Calculated properties

Within GW (G₀W₀@HSE06), Rb₂NaAlCl₆ (Fm3̄m) is found to have a strong-absorption edge at α = 10 × 10⁴ cm⁻¹ of 9.183 eV, a reflectivity at 589 nm of 5.274 %, a n at 589 nm of 1.596, an imaginary refractive index (589 nm) of 0.000, a n at 193 nm of 1.727 and an imaginary refractive index (193 nm) of 0.000. Within DFT-r2SCAN, Ag₂ZnGeS₄ (I4̄2m) is found to have a formation energy per atom of -0.5 eV/atom. When Ag2ZnGeS4 (phase not stated) is measured, the formation enthalpy is -448.9 kJ/mol (298.15 K, from equilibrium with GeS, Ge and ZnS, extrapolated from about 500 K, EMF of galvanic cells). Cu₂ZrS₃ (C2/m) was studied in r2SCAN+D3(BJ), where its average electron effective mass equals 0.80 m_e. Within DD-r2SCANH, ordered Rb₀.₅Li₀.₅Br (Immm) (uniaxial [100] strain of +1.5%, laterally clamped) is found to have a calculated minimum direct band gap of 7.263 eV. Within GAM, MgSc2Se4 (I-42m) is found to have a single-crystal elastic constant C13 of 18.24 GPa, a single-crystal elastic constant C33 of 32.10 GPa, a single-crystal elastic constant C44 of 12.32 GPa and a polycrystalline Poisson's ratio ν (Hill average) of 0.315. Au₃In (Pmmn) (6 GPa) was studied in DFT-r2SCAN (remark: without LO-TO splitting), where its highest optical phonon frequency at Γ equals 169 1/cm. VCrIr₃Ni₃ (P6̄m2) was studied in DFT-PBEsol, where its lowest ω_opt(Γ) (< 0 if imaginary) equals 88.75 1/cm. BaYIn2 (P4/mmm) was studied in DFT-r2SCAN, where its lattice parameter a equals 3.983 angstrom, its c equals 8.058 angstrom, its ρ equals 5.920 g/cm³ and its average nearest-neighbor distance equals 3.365 angstrom. Within DFT-HSE06, V₆Mo (R3̄) (-3% biaxial strain parallel to (0001)) is found to have an atomic volume of 13 Å³ per atom. Within DFT-r2SCAN, Bi₂VSbO₈ (I4̄) is found to have a lattice parameter a of 5.244 angstrom, a c of 11.53 angstrom, a ρ of 7.524 g/cm³, an average nearest-neighbor distance of 1.909 angstrom, a shortest Bi–neighbor distance in the first coordination shell of 2.375 angstrom and a longest Bi–X distance (X = first-shell neighbor) of 2.547 angstrom. GeBi₂SeTe₃ (R3m) was studied in r2SCAN+rVV10, where its formation energy per atom equals -0.2 eV/atom. SrLaNi₄ (F4̄3m) was studied in PET-OMat-S (machine-learned potential), where its compression modulus equals 87 GPa. Na2HgSiSe4 (I-42m) was studied in DFT-r2SCAN, where its average ε_∞ equals 5.461 and its long-wavelength refractive index n_∞ averaged over polarisation directions equals 2.337. Within PET-OMat-S (machine-learned potential), Hf4Nb4InSn (Cmmm) is found to have an atomic volume of 20 Å³ per atom. PtSSe (P3m1) was studied in HSE06+D3(BJ) (remark: doubtful: it relaxed to a cell whose proportions differ from the given one's by over 8%), where its density of states within about 0.4 eV of the Fermi energy equals 0.152 states/eV per atom. Within DFT-HSE06, gallium antimonide (applied [001]–[110] shear of +2.4%) is found to have a calculated electronic band gap of 0.7 eV. In experiments on unstrained GaSb (F-43m), the band gap is 0.67 eV (298 K). TiCoGe (P6̄2m) was studied in DFT-PBEsol, where its lattice parameter a equals 6.086 angstrom, its c equals 3.720 angstrom, its ρ equals 7.491 g/cm³, its average nearest-neighbor distance equals 2.438 angstrom, its shortest Ti–neighbor distance in the first coordination shell equals 2.592 angstrom and its longest Ti–X distance (X = first-shell neighbor) equals 3.127 angstrom. In experiments on TiCoGe (P-62m), a = 6.222, c = 3.728 Å (Fe2P type). SrHfF₆ (R3̄m) was studied in PET-MAD-S 1.6+D3(BJ) (machine-learned potential), where its ΔE relative to Fm3̄m equals 10.81 meV per atom. Zn2Hg2SSeTe2 (Cmm2) was studied in revTPSS (remark: doubtful: it includes the strain energy of another functional's geometry), where its formation energy per atom equals -0.3 eV/atom. VGeSb (I4mm) (in the unit cell of VGeAs) was studied in DFT-HSE06, where its lowest ω_opt(Γ) (< 0 if imaginary) equals 211.9 1/cm. Within DFT-r2SCAN, LaPbSbO₆ (P312) (15 GPa) is found to have an atomic volume of 13 Å³ per atom. Within DFT-HSE06, Zr₂NbCo₆Sn₃ (Immm) is found to have an atomic volume of 15 Å³ per atom. ordered Hf₀.₅Ti₀.₅S₂ (P3̄m1) was studied in LDA+SOC, where its calculated electronic band gap equals 0.2 eV. V2Ni (Fmmm) (-1% biaxial strain in the (010) plane) was studied in DFT-PBEsol, where its density of states within about 0.2 eV of the Fermi energy equals 0.984 states/eV per atom, its average Fermi velocity equals 3.400 10⁵ m/s, its elastic strain energy equals 2.301 meV per atom and its average in-plane normal stress (+ tensile, − compressive) equals -3.237 GPa. ordered AlAs₀.₂₅Sb₀.₇₅ (P4̄m2) was studied in DFT-PBEsol (remark: doubtful), where its static relative permittivity equals 13. Within LDA+SOC, lanthanum oxybromide (P4/nmm) (1 GPa) (remark: without LO-TO splitting) is found to have a highest optical phonon frequency at Γ of 454 1/cm. MgAg₂SiS₄ (I4̄2m) (2 GPa) was studied in DFT-PBEsol, where its atomic volume equals 21 Å³ per atom. CuYTe₂ (I4̄2d) was studied in DFT-r2SCAN, where its ρ equals 5.103 g/cm³, its average nearest-neighbor distance equals 2.710 angstrom, its lattice parameter a equals 6.431 angstrom, its c equals 12.83 angstrom and its average of the 4 shortest interatomic distances from the Y site equals 2.955 angstrom. Sc₃GaN (P6₃/mmc) was studied in DFT-HSE06, where its formation energy per atom equals -1.1 eV/atom. Within PET-MAD-S 1.6+D3(BJ) (machine-learned potential), SiO2 (Ibam) (at 6 GPa) is found to have a lowest ω_opt(Γ) (< 0 if imaginary) of 237.8 1/cm. Within DFT-r2SCAN, MnAuNi (I4mm) (remark: not the ground state; without LO-TO splitting) is found to have a highest optical phonon frequency at Γ of 226 1/cm. InGa₄PAs₄ (R3m) was studied in GFN1-xTB (tight binding), where its shear modulus (VRH average) equals 26.96 GPa, its Hill-averaged Young's modulus equals 70.42 GPa, its single-crystal elastic constant C11 equals 99.75 GPa, its single-crystal elastic constant C12 equals 41.69 GPa, its single-crystal elastic constant C13 equals 36.45 GPa and its single-crystal elastic constant C33 equals 117.0 GPa.